First-principles data

With DFT (r2SCAN), we obtain for a sheet of AgAuCl4 a CBM depth below vacuum of 5.9 eV.